DFT results

According to r2SCAN, Pd2 S6 Te1 V3 (P-62m, no. 189) has a V–S nearest-neighbor distance of 2.31 Å, a Pd–S nearest-neighbor distance of 2.38 Å and a Te–S nearest-neighbor distance of 2.57 Å.
According to r2SCAN, C3 Ge3 Nb2 Ti4 (C2/c, no. 15) has a Ti–C nearest-neighbor distance of 2.12 Å, a Nb–C nearest-neighbor distance of 2.16 Å and a Ti–Ge nearest-neighbor distance of 2.71 Å.
According to r2SCAN+rVV10, Cs2Pr2NpSe6 (C2/m) has a Np–Se nearest-neighbor distance of 2.84 Å, a Pr–Se nearest-neighbor distance of 2.98 Å and a Cs–Se nearest-neighbor distance of 3.60 Å.
According to r2SCAN+rVV10, BaIn2SnBr6 (R3) has a Sn–Br nearest-neighbor distance of 2.87 Å, an In–Br nearest-neighbor distance of 3.08 Å and a Ba–Br nearest-neighbor distance of 3.22 Å.
At the r2SCAN level, Cu3 Mn1 Na1 S4 (P-43m, no. 215) shows a Mn–S nearest-neighbor distance of 2.22 Å, a Cu–S nearest-neighbor distance of 2.35 Å and a Na–S nearest-neighbor distance of 2.61 Å.
According to r2SCAN, Pd3Au2Zn4 (C2/m) has a Pd–Zn nearest-neighbor distance of 2.57 Å, a nearest-neighbour Zn–Zn distance of 2.57 Å and an Au–Zn nearest-neighbor distance of 2.67 Å.
At the r2SCAN level, Cu2 Dy1 In1 O4 (P-3m1, no. 164) shows a Cu–O nearest-neighbor distance of 1.81 Å, an In–O nearest-neighbor distance of 2.22 Å and a Dy–O nearest-neighbor distance of 2.25 Å.
According to r2SCAN, Cd1 Cu2 Zr1 (Fm-3m, no. 225) has a Cu–Cd nearest-neighbor distance of 2.75 Å and a Zr–Cu nearest-neighbor distance of 2.75 Å.
According to r2SCAN+rVV10, Ba4 Bi1 Cl1 Te2 (I4/mmm, no. 139) has a Ba–Bi nearest-neighbor distance of 3.46 Å, a Ba–Cl nearest-neighbor distance of 3.48 Å and a Ba–Te nearest-neighbor distance of 3.48 Å.
At the r2SCAN+rVV10 level, C14H14Cl2N2O4Zn (C2/c) shows a H–O nearest-neighbor distance of 1.02 Å, a N–H nearest-neighbor distance of 1.02 Å, a H–C nearest-neighbor distance of 1.08 Å, a C–O nearest-neighbor distance of 1.24 Å, a nearest-neighbour C–C distance of 1.38 Å and a N–Zn nearest-neighbor distance of 2.04 Å.
According to r2SCAN, Y3CuAu2Cd2In (Amm2) has a Cu–In nearest-neighbor distance of 2.68 Å, a Cu–Cd nearest-neighbor distance of 2.70 Å, an Au–Cd nearest-neighbor distance of 2.96 Å and an Y–Au nearest-neighbor distance of 3.01 Å.
According to r2SCAN, Ag2 Au10 Sr1 (Fmmm, no. 69) has an Ag–Au nearest-neighbor distance of 2.76 Å, a nearest-neighbour Au–Au distance of 2.78 Å and a Sr–Au nearest-neighbor distance of 3.30 Å.
At the r2SCAN+rVV10 level, B1 Cl3 Cs1 (Pnnm, no. 58) shows a nearest-neighbour B–B distance of 1.70 Å, a B–Cl nearest-neighbor distance of 1.90 Å and a Cs–Cl nearest-neighbor distance of 3.50 Å.
At the r2SCAN+rVV10 level, C15H10BrClO3 (P-1, no. 2) shows a C–H nearest-neighbor distance of 1.08 Å, a C–O nearest-neighbor distance of 1.21 Å, a nearest-neighbour C–C distance of 1.38 Å, a C–Cl nearest-neighbor distance of 1.74 Å and a C–Br nearest-neighbor distance of 1.90 Å.
According to r2SCAN, P1 Rh1 Y2 (Amm2, no. 38) has a Rh–P nearest-neighbor distance of 2.70 Å, an Y–P nearest-neighbor distance of 2.89 Å and an Y–Rh nearest-neighbor distance of 2.89 Å.
According to r2SCAN, ordered Ba0.5Sr0.25Ca0.25 (Cmmm, no. 65) has a Ba–Ca nearest-neighbor distance of 4.16 Å and a nearest-neighbour Sr–Sr distance of 4.18 Å.